Calculated properties

compound, space group, theory, remark, elastic constant C11 [GPa], elastic constant C12 [GPa], elastic constant C44 [GPa]
Cu2AuAl, "Fm-3m, #225", MACE-MPA-0 (machine-learned potential), doubtful: the cell is unstable against strain in DFT, 121.5, 144.4, 60.26